Calculated properties

[RPA@r2SCAN] B₆P₅N [P6̄2m, No. 189] (remark: doubtful: the cell and its end members may not have kept one structure): mixing energy relative to BN and BP in the P63/mmc structure = 174.1 meV atom⁻¹
[r2SCANh] B₃P₂N [Cmcm, No. 63] (remark: doubtful: it includes the strain energy of another functional's geometry): mixing energy relative to BN and BP in the P63/mmc structure = 161.8 meV atom⁻¹